First-principles data

Cs3NaTe4 (space group Immm), (010) surface, 16.1 Å film / GGA-PBEsol / vacuum work function 3.47 eV
Nb2Te3 (010) surface (space group No. 11), film 7.2 angstroms in thickness / r²SCAN / vacuum work function 4.97 eV
Y3Co (space group Pnma), (001) surface, 6.2 Å film / GGA-PBEsol / vacuum work function 3.22 eV
Ti2RuSi2 (100) surface (space group No. 127), film 12.3 angstroms in thickness / GGA-PBEsol / vacuum work function 4.35 eV
TiV2, (110)-cut slab, about 9 Å thick, with hafnium in place of the outermost titanium / HSE / vacuum work function 4.57 eV
pyrite PdN2 (110) surface (space group No. 205), film 5.1 angstroms in thickness / LDA (remark: doubtful) / vacuum work function 5.23 eV
NbPt3, (100)-cut slab, film thickness ~9 Å / r²SCAN / vacuum work function 5.03 eV
Rb2LiTiCl6 (10-10) surface (space group No. 164), film 12.1 angstroms in thickness / SOGGA / vacuum work function 3.31 eV